crystal & symmetry & case & theory & remark & result \\
\hline
Mo$_{2}$N(001) slab (β phase, Mo/N termination) with MoNF adsorbed & - & - & rev-vdW-DF2 & this method missed its lab check & formation energy (against Mo(s), HF(g), NH3(g) and H2(g)) -0.83 eV \\
otherwise H-passivated Si(001)-2×1 surface & - & reaction H* + Br* → HBr(g) (recombinative desorption) at the two atoms of one dimer (Si-H and Ge-Br), 2.36 nm² simulation cell & rev-vdW-DF2//r²SCAN+rVV10 & r2SCAN+rVV10 missed its lab check on barriers; the saddle may be that of another motion & activation barrier 2.25 eV; reverse barrier (from the adsorbed products) 0.02 eV; overall barrier (largest rise from any state to a later one, desorption included) 2.41 eV \\
one Ir atom on free-standing monolayer h-BN with a single B vacancy & - & - & RPBE on r²SCAN+rVV10 geometries & not checked against measurements; leaving the opening costs more & barrier to pass through the sheet from where it lands 2.23 eV \\
amorphous HfO$_{2}$ with a surface OH density of 6.7 nm⁻² & - & surface O atom (bonded to 2 H and Hf; donating an H bond to O; 0.1 Å below the adsorbate-free surface's top heavy atom) beside reacted HCl (split into Cl (on Hf) and H (on O)), adsorbed at a surface density of 0.84 × 10¹⁴ per cm² & r²SCAN ΔSCF on r²SCAN+rVV10 geometries & its lab check passed, but had no case like this; one small patch, and a learned potential made the glass; other products may be lower & core-level O 1s binding energy (from the vacuum level of the adsorbate-free surface, calibrated to one measured line) 537.81 eV; core-level O 1s binding-energy shift (relative to the substrate's own line) 3.46 eV; initial-state part of the O 1s shift (relative to the substrate's own line) 1.64 eV; final-state (screening) part of the O 1s shift (relative to the substrate's own line) 1.82 eV \\
4H-SiC & P63mc & F on C's site, 4H polytype, charge -1, on the C site with 4 Si at 1.88 to 1.90 Å, atom: C with 4 Si at 1.85 to 1.89 Å, 2.6 Å from the defect & r²SCAN & - & Bader charge of C (ground state) -2.79 e; change in the Bader charge of C (from the perfect crystal) -0.06 e \\
the reaction CH2CO* → CH2C* + O* on Ru(0001) & - & - & RPBE//rev-vdW-DF2 & - & activation barrier from the adsorbed reactant 1.06 eV; energy of the transition state relative to the gas-phase reactant -0.04 eV \\
RuAl(110) slab, initially bare, with H surface coverage of 8.0 atoms per square nanometre & - & reaction 1/2 H2(g) → H(surface), in-plane supercell area: 1.00 nm2 & r²SCAN+rVV10 & this method missed its lab check; r2SCAN+rVV10's magnetism here may be an artefact & mean reaction energy (from zero up to this coverage) -0.84 eV; mean reaction energy (from 4.0 per nm² up to this coverage) -0.87 eV \\
the reaction CCHCHCCHC* → CHCCHCHC* + C* on Ir(111) & - & - & optB88-vdW//rev-vdW-DF2 & not checked against measurements & reaction energy (each species adsorbed separately) 0.20 eV \\
GaN & P63mc & wurtzite structure, in biaxial tension in (10-10), equal strains in the plane, free along its normal & r²SCAN & - & volume change (at 12% biaxial strain) 18.3 % \\
hydroxylated m-ZrO$_{2}$(-111) with 4.5 bridging OH/nm² & - & reaction [C5H7O2]* + Ru(tmm)(CO)3 → [C5H7O2]Ru(tmm)(CO)2* + CO (Ru(tmm)(CO)3 = tricarbonyl(trimethylenemethane)ruthenium) at a full inhibitor layer of acetylacetone (enol) (bound by Hacac + OH* → C5H7O2* + H2O; 3.0 per nm²), less one molecule per cell,, 1.33 nm² periodic slab model & ωB97M-V//r²SCAN+rVV10 & not checked against measurements; from a constrained structure, not a true saddle; the reference layer relaxed to a lower form & transition-state energy (relative to the separated reactants) 1.65 eV; activation barrier (from the adsorbed state) 2.33 eV \\
Si-N cleavage reaction in silicon nitride wet etching by aqueous HF$_{2}$⁻ (model cluster Si(NH$_{2}$)F$_{2}$-NH$_{2}$) & - & associative pathway, 3 additional explicit waters, etchant concentration 1 mol/L & ωB97M-V/SMD//B3LYP-D4 & this method missed its lab check; the change with temperature is unreliable; ωB97M-V's Si-N barriers are far below those from measured etch rates & Gibbs energy barrier at 80 °C (largest rise from the reactants or any minimum reached first) 49.3 kJ/mol; log10 of the Eyring rate per bond in s⁻¹ (80 °C, 1 mol/L of etchant) 5.6 \\
Cu2O(100) with 5.6 bridging OH per nm² (a model of copper's native oxide) & - & reaction Ru(EtCp)2 → C14H17Ru* + H* (by C-H scission, and then H2O leaves to the gas; Ru(EtCp)2 = bis(ethylcyclopentadienyl)ruthenium) at a full inhibitor layer of (dimethylamino)trimethylsilane (bound by SiMe3(NMe2) + H* → SiC3H9* + C2H7N; 2.8 per nm²), less one molecule per cell,, 1.43 nm² cell & rev-vdW-DF2//r²SCAN+rVV10 & not checked against measurements; from a constrained structure, not a true saddle; the highest top is that of the by-product's leaving; the true top may be higher & transition-state energy (relative to the separated reactants) 1.08 eV; activation barrier (from the adsorbed state) 1.80 eV; energy of an earlier top, at which the bonds change (relative to the separated reactants) 0.86 eV \\
amorphous InGaZnO_x (In/Ga/Zn molar ratio 2/2/1) & - & O atom (bonded to 2 In and 1 Ga at 1.82 to 2.17 Å), undefected host, quenched structure no. 7 & r²SCAN & such values missed their lab check; a learned potential made the glass & quadrupole coupling C_Q of ¹⁷O 4.58 MHz; field-gradient asymmetry η 0.72 \\
gaseous GaS⁺ & - & triplet, cation of: gallium monosulfide & PBE0-D3(BJ)//ωB97X-D3(BJ) & the singlet is spin-contaminated, so the true gap is probably about twice this & electronic energy of the singlet relative to the triplet 0.32 eV \\
amorphous In-Zn mixed oxide with a molar In-to-Zn ratio of 2:1 & - & O atom (bonded to 4 In; 3.51 Å from the defect) at interstitial H (charge +1; as a hydroxyl; nearest metals Zn at 2.4 Å, Zn at 2.5 Å, In at 2.6 Å, In at 2.7 Å and In at 2.9 Å) & r²SCAN & such values missed their lab check; a learned potential made the glass & quadrupole coupling C_Q of ¹⁷O -2.18 MHz; field-gradient asymmetry η 0.12 \\
InGaZnO$_{4}$ (amorphous, low density, 4.75 g/cm³) & - & In atom (bonded to 5 O; to 6 O without the defect; 2.68 Å from the defect) at an O vacancy (charge +2; the missing O was bonded to 2 In, 1 Ga and 1 Zn; nearest metals Ga at 2.1 Å, In at 2.2 Å, In at 2.7 Å, Zn at 2.9 Å and Ga at 3.1 Å) & LAK on r²SCAN geometries & such values missed their lab check, which had only other elements; a learned potential made the glass; includes a lasting rearrangement of the glass & quadrupole coupling C_Q of ¹¹⁵In 335 MHz \\
tetragonal tungsten disilicide & I4/mmm & C11b structure, uniaxial strain perpendicular to (001), in-plane lattice parameters fixed & r²SCAN & - & longitudinal modulus (at small strain) 586 GPa \\
sapphire (alumina) & - & defect pair of H in an interstitial position and a Zr atom occupying an Al lattice site, C3-symmetric defect with net charge -2 & r²SCAN & - & bond length H-Al (at the defect) 1.621 Å; net spin moment 2 μB \\
[Bi(C$_{6}$H$_{5}$O$_{7}$)(H$_{2}$O)$_{4}$]⁰(aq) & - & distorted capped trigonal prismatic, singlet, ligand bound by 1 alcohol O and 2 carboxyl O, protonated at carboxyl O; ligand, in any protonation state: citrate & ωB97M-V/SMD//B3LYP-D4 with no outer waters & - & intrinsic atomic orbital charge on Bi 1.76 e; intrinsic atomic orbital charge on the citrate ligand -2.15 e; mean intrinsic atomic orbital charge per water ligand 0.10 e; intrinsic atomic orbital charge on the most positive H 0.427 e \\
gaseous YBr3⁻ & - & doublet, anion of: yttrium tribromide & ωB97X-D3(BJ) & - & Hirshfeld charge on the Y atom 0.17 e; Hirshfeld charge on each Br atom -0.39 e; Hirshfeld spin population on the Y atom 0.92; Hirshfeld spin population on each Br atom 0.03 \\
low quartz (silica) & - & defect pair of H in an interstitial position and an As atom occupying a Si lattice site, net spin moment: 0 μB for charge 0, 1 μB for charge -1 & DD-r²SCAN + one-dimensional multiphonon theory with HSE06 coupling & it has rearranged away from the named sites; one charge is never the lowest (negative U); one vibration describes it poorly; from an extrapolated curve; such values missed their lab check badly, and real capture can be far faster & direct multiphonon capture cross-section at 300 K (electron capture at charge 0) 5.1e-19 cm² \\
atomic H adsorbed on bare C54-TiSi2(001) & - & adsorbate surface density 0.64 × 10¹⁸ m⁻² & r²SCAN+rVV10 & the thin slab distorts; the surface is metastable, as it has a lower form & net Bader charge on the adsorbate -0.69 e; work function change on adsorption 0.03 eV; magnitude of the adsorbate's Hirshfeld spin moment 0.00 μB \\
N-for-O substitution in amorphous In-Zn oxide with 1 In to every 5 Zn & - & O site, first shell in the undefected cell: 2 Zn at 1.98, 2.01 Å + 2 In at 2.16, 2.23 Å & DD-PBE0 & a learned potential made the glass; not checked against measurements, and a related check on crystals missed; one site in one model & transition level below conduction band (+1/-1) 1.03 eV; transition level above valence band (+1/-1) 1.68 eV \\
reaction Re(NH$_{2}$)⁺(g) → Re⁺(g) + NH$_{2}$(g) & - & - & ωB97M-V//ωB97X-D3(BJ) & not checked against measurements; unsure, as CCSD(T) disagrees & dissociation energy at 0 K 3.26 eV \\